RPBE//rev-vdW-DF2 run on PF3 adsorbed on the Mo/N-terminated (001) surface of β-Mo2N (remark: the same calculation in rev-vdW-DF2 missed its lab check on binding energies; some starts fell apart, so it may be short-lived) finished: harmonic ΔG_ads at 200 °C, 10 Pa = 0.48 eV, harmonic ΔG_ads at 300 °C, 10 Pa = 0.73 eV, harmonic ΔG_ads at 400 °C, 10 Pa = 0.97 eV
r2SCAN+rVV10 run on Ta_W point defect in suspended monolayer 2H-WSe2 (remark: depends on the cell's size; a lower bound, as the guest's own compounds aren't counted; not checked against measurements) finished: ΔEf, neutral charge state, W-rich, Ta supplied by bcc Ta = -0.75 eV, ΔEf, neutral charge state, Se-rich, Ta supplied by bcc Ta = -2.37 eV
optB88-vdW//rev-vdW-DF2 run on the reaction Al(CH3CH(CH2)CH3)2(Cp)* → Al(CH3CH(CH2)CH3)2* + (Cp)* on Al-terminated RuAl(100) (remark: this method puts whole depositions too far uphill) finished: reaction energy with each species adsorbed separately = 0.06 eV
ωB97M-V/SMD//B3LYP-D4 run on hydrolytic cleavage of the silicon–germanium bond of the SiGe model compound SiH2(GeH3)-GeH3 facilitated by aqueous HF, adduct-free direct pathway, 1 M etchant, 3 added explicit waters (remark: this method missed its lab check) finished: E_elec(RC) rel. to isolated reactants = -26.2 kJ/mol, electronic energy of the first transition state relative to the separated reactants (Si-O forms, Si-Ge breaks and H transfer) = 74.0 kJ/mol, electronic energy of the intermediate (bond cleaved, new group on the center) relative to the separated reactants = 67.7 kJ/mol, ΔE(TS2, 4 H transfers) relative to separated reactants = 78.1 kJ/mol, product complex (PC) electronic energy relative to infinitely separated reactants = -71.3 kJ/mol
transition-state theory on optB88-vdW//r2SCAN+rVV10 run on amorphous SiO2 with 4.1×10¹⁴ OH/cm², reaction O-[C4H12NSi]* + TiCl4 → O-TiCl3* + [C4H12NSi]Cl at a full inhibitor layer of bis(dimethylamino)dimethylsilane (bound by SiMe2(NMe2)2 + H* → SiC4H12N* + C2H7N; 2.1 per nm²), less one molecule per cell,, 1.45 nm² surface unit cell, gas-phase pressure of 10 Pa (remark: not checked against measurements; one patch of a glass that a learned potential made; the reference layer relaxed to a lower form; the slab has a lower form; with estimated vibrations) finished: log10(k/s⁻¹) from the adsorbed state at 250 °C = -2.9
HSE06 on r2SCAN geometries run on InGaZnO4 in a low-density amorphous state at 5.24 g/cm³, Zn atom (bonded to 4 O; 2.11 Å from the defect) at an O vacancy holding one H (charge +1; as H on metal; the missing O was bonded to 1 Ga and 2 Zn; nearest metals Ga at 1.9 Å, Zn at 2.1 Å, Zn at 2.2 Å, Zn at 3.0 Å and Ga at 3.0 Å) (remark: such values missed their lab check; a learned potential made the glass; includes a lasting rearrangement of the glass) finished: ⁶⁷Zn NQCC (C_Q) = -21.6 MHz
r2SCAN+rVV10 run on rs-MgO (16-f.u. supercell, 2 Mg replaced with Be), most stable of the configurations tested, unstressed (remark: not checked against measurements) finished: ΔE vs. 0.875 rocksalt MgO + 0.125 wurtzite BeO = 183.1 meV per formula unit
RPBE on r2SCAN+rVV10 geometries run on one Rh adatom on unsupported graphene with one missing C atom, under 4% biaxial tension (remark: not checked against measurements; leaving the opening costs more) finished: out-of-plane migration barrier through the layer from the landing site = 2.24 eV
B2GP-PLYP-D3(BJ)//ωB97X-D3(BJ) run on dissociative electron ionisation of an isolated IrCl(CO)3 molecule into IrCl(CO)2⁺, neutral CO and 2 outgoing electrons (remark: not checked against measurements) finished: thermochemical reaction threshold ΔE(0 K) = 11.19 eV
HSE06 ΔSCF on r2SCAN+rVV10 geometries run on hydroxylated monoclinic HfO2(001), with 7.6 bridging OH per nm², C atom (in C6H18N3Sn; bonded to 3 H and N; C-N 1.48 Å; one of 5 alike) of the adsorbed product of the step O-H* + Sn(NMe2)4 → O-Sn(NMe2)3* + HNMe2, coverage 0.95 per nm² (remark: not checked against measurements; the product may have lower forms) finished: ΔEB(C 1s) vs. gas-phase Sn[N(CH3)2]4 (C bonded to 3 H and N) = -0.78 eV
RPBE run on CF adsorbed on Ru(0001), with a full layer of H in fcc hollows, coverage 0.99 per nm², intact (remark: at best metastable, as a reacted form is lower in r2SCAN+rVV10; a bond of the surface opens) finished: shortest adsorbate–surface C–Ru distance = 2.02 Å
ωB97M-V/SMD//B3LYP-D4 run on Si-O bond-breaking reaction in wet etching of borosilicate glass (modeled as a Si(OH)3-OB(OH)2 cluster) by aqueous OH⁻, 1 M etchant, 3 more waters treated explicitly, associative channel (remark: this method missed its lab check) finished: gas-phase electronic term ΔE‡_gas of the Gibbs energy of activation at 25 °C = 91.4 kJ/mol, continuum solvation contribution to the Gibbs energy of activation at 25 °C = -31.0 kJ/mol, zero-point energy contribution to the Gibbs free energy of activation at 25 °C = -7.7 kJ/mol, thermal correction to ΔH‡ at 25 °C (ZPE not included) = -2.3 kJ/mol, −TΔ‡S (25 °C) = 6.1 kJ/mol
r2SCAN+rVV10//rev-vdW-DF2 run on SiH3(ads) on (CH3)3CN-precovered Mo(110) with a (CH3)3CN areal density of 2.9 × 10^14 cm⁻², surface cell area 1.75 nm² (remark: the same calculation in rev-vdW-DF2 missed its lab check on clean surfaces; an adsorbed state may be short-lived; the clean surface's cell may differ in width) finished: change in E_ads with respect to the pristine surface (positive = less strongly bound) = 0.12 eV
B2GP-PLYP-D3(BJ)//ωB97X-D3(BJ) run on the gas-phase dissociative ionization e⁻ + Nb(O)H → NbH + O⁺ + 2 e⁻ (remark: not checked against measurements) finished: thermochemical reaction threshold ΔE(0 K) = 21.45 eV
HSE06 on r2SCAN geometries run on amorphous phase of In-Ga-Zn-O with 1:4:1 cation stoichiometry, O atom (neighbours Ga at 1.83 Å (which has 4 O), Ga at 1.86 Å (4 O); H at 2.22 Å; 2.22 Å from the defect) at interstitial H (charge 0; as H on metal; nearest metals Zn at 1.7 Å, Ga at 2.1 Å, Ga at 2.6 Å, Ga at 2.7 Å and Ga at 3.1 Å) (remark: a learned potential made the glass; this form is never the stable one in HSE06) finished: isotropic hyperfine interaction constant of the ¹⁷O nucleus = -29.5 MHz, smallest-magnitude principal component of the oxygen-17 hyperfine interaction = -14.4 MHz, ¹⁷O hyperfine coupling Ayy (intermediate-magnitude principal value) = -14.7 MHz, ¹⁷O hyperfine principal value (largest in magnitude) = -59.4 MHz
PBE0-D3(BJ)//ωB97X-D3(BJ) run on gas-phase ion-pair formation e⁻ + W(NtBu)2(NMe2)2 → W(NtBu)(NMe2)2⁺ + NtBu⁻ + e⁻ (remark: not checked against measurements) finished: thermochemical reaction threshold ΔE(0 K) = 10.73 eV
DFT-LDA run on polar orthorhombic (Pca21) HfO2 with Ce on 6.25% of the cation sites, (001) film at +3% biaxial strain, one quasi-random Hf30Ce2O64 cell, single domain, axis 1 the long one and 3 along the polarization as counted from fluorite (remark: not checked against measurements) finished: clamped-film piezoelectric coefficient d33,f along the film normal = -7.32 pm/V
DD-r2SCAN run on w-AlN, Co-on-Al substitution, charge-state-specific ground-state geometry (remark: not checked against measurements) finished: relaxation volume in charge state +1 with the Fermi level at the valence band maximum = 1.2 Å^3, relaxation volume at charge +1, Fermi level at the bottom of the conduction band = 8.2 Å^3, change in formation energy per unit tensile biaxial strain in the (001) plane for charge state +1 with the Fermi level at the valence band maximum = 77 meV/%, dE_f/dε (uniaxial stress ∥ [100], tensile ε > 0, q = +1, EF = E_VBM) = 28 meV/%
rev-vdW-DF2//r2SCAN+rVV10 run on bare TiN(100), reaction Ru(PhEt)(Et-chd) → Ru(PhEt)* + Et-chd* (Ru(PhEt)(Et-chd) = (1-ethyl-1,4-cyclohexadiene)(ethylbenzene)ruthenium) at a full inhibitor layer of acetic acid (bound by AcOH → C2H3O2* + ½ H2; 5.6 per nm²), 1.78 nm² cell (remark: not checked against measurements; a structure isn't fully relaxed; from a constrained structure, not a true saddle; its electronic state is in doubt) finished: activation energy Ea referenced to the adsorbed state = 5.31 eV
DFT (PBEsol) run on layered hexagonal (held flat) AlN with Sc on 33.3% of the cation sites, clamped to the wurtzite phase's (0001) plane at +1% biaxial strain, one quasi-random Al32Sc16N48 cell (remark: not checked against measurements) finished: lattice constant a = 3.301 Å, unit-cell dimension along the c axis = 4.416 Å
HISS + one-dimensional multiphonon theory with HSE06 coupling run on diamond cubic Si (space group No. 227), B interstitial defect, total magnetic moment 1 μB for q = 0 and 0 μB for q = -1 (remark: one charge is never the lowest (negative U); such values missed their lab check badly, and real capture can be far faster) finished: direct NMP electron capture cross section, 300 K, charge state 0 = 1.4e-14 cm²
HSE06-D3(BJ)//r2SCAN+rVV10 run on H-terminated Si(001)-(2×1) with one subsurface Ge atom directly below the reaction site, reaction SiH2(g) + H* → SiH3* (insertion in a surface bond) at a surface Si atom, 2.36 nm² surface cell (remark: not checked against measurements; a structure isn't fully relaxed) finished: reaction energy from separated reactants to product = -3.04 eV
HSE06 on r2SCAN+rVV10 geometries run on Al-substituted m-phase HfO2 (P21/c) with an Al cation fraction of 6.25% and a compensating O-vacancy fraction of 1.56%, epitaxially strained to the (111) plane of the polar phase at -1% biaxial strain, in its own lowest-energy orientation, single Hf30Al2O63 SQS (remark: not checked against measurements; the monoclinic phase is strongly distorted) finished: calculated bandgap (counting any defect levels) = 6.01 eV
ωB97M-V/SMD//B3LYP-D4 run on first transition state in the aqueous cleavage of the Si-O bond of SiH3-OSiH3 (a cluster model of hydrogen silsesquioxane) by water, 3 further explicit waters, in pure water, associative path; at this point: Si-O forms and 2 H transfers finished: Wiberg bond index of the Si–O bond to the leaving group = 0.45, IAO-derived charge of the silicon center = 1.00 e, IAO charge on the leaving O = -1.03 e, Wiberg bond index of the forming Si–O bond = 0.48
r2SCAN-D4//ωB97X-D3(BJ) run on WCl3 + H⁻ channel of DEA to gaseous WHCl3 (remark: not checked against measurements) finished: thermochemical reaction threshold ΔE(0 K) = 2.19 eV
PBE0-D3(BJ) run on the gas-phase reaction [Ta(OEt)5]2 → 2 Ta(OEt)5 (remark: not checked against measurements) finished: ΔH_diss at 298 K = 152.0 kJ/mol, reaction entropy at a temperature of 298 K and a pressure of 1 bar = 249 J/(mol K)
rev-vdW-DF2 run on Ni(CH3CH(CH2)NC(CH3)NCH(CH3)CH3)(iPr-amd) adsorbed on Al/Ni-terminated NiAl(110), iPr-amd: N,N'-diisopropylacetamidinate (remark: this method missed its lab check) finished: formation energy relative to Ni(s), CH4(g), NH3(g) and H2(g) = 12.38 eV
RPBE run on Nb (bcc) sigma-5 (310)[001] symmetric tilt boundary containing C, areal solute density 1/0.86 nm⁻² (remark: the same calculation in r2SCAN missed its lab check; the two sides sheared, so it depends on the coverage) finished: min E_seg vs. interstitial solute in bulk Nb (E_seg < 0: segregation favored) = -1.01 eV
PBEsol (partly with r2SCAN force constants) + T-matrix and Boltzmann transport run on zinc-blende BN, F interstitial defect, 1E20 defects/cc, defect charge -1, free-carrier scattering off (remark: the same calculation in r2SCAN missed its lab check on dopants that give free carriers; the defect's scattering is probably a little low) finished: κ_lat at 300 K with defect-induced IFC changes alone (defect mass set to zero) = 366 W/(m K)
HSE06 hybrid DFT run on beta-N4Si3, nitrogen–silicon divacancy, 3-fold Si-coordinated N site, mean distance 1.73 Å, total magnetic moment 0 μB for q = -1 and 1 μB for q = -2, metastable configuration for q = -1 (remark: a lower electronic state was found; one charge is never the lowest (negative U); such values missed their lab check) finished: lattice relaxation energy in charge state -1, starting from the relaxed structure of charge state -2 = 0.41 eV, Huang–Rhys factor on the q = -1 potential energy surface, starting from the q = -2 structure = 5.1, ħΩ (charge -1, -1/-2 configuration coordinate) = 56 meV, lattice relaxation energy in charge state -2, starting from the relaxed structure of charge state -1 = 0.45 eV, Huang–Rhys factor on the q = -2 potential energy surface, starting from the q = -1 structure = 5.3, ħΩ (charge -2, -1/-2 configuration coordinate) = 66 meV
r2SCAN+rVV10 run on one Au atom on free-standing monolayer 1T-TiS2 with one S vacancy in the upper face, where it lands from below (remark: this method missed its lab check) finished: z − z_mid, with z_mid the mid-plane of the sheet = -2.82 Å
PBE0-D3(BJ)//ωB97X-D3(BJ) run on gaseous MoF4(OH)⁻, triplet, anion of: tetrafluoro(hydroxo)molybdenum (remark: the singlet is spin-contaminated, so the true gap is probably about twice this) finished: E(singlet) − E(triplet) = 0.39 eV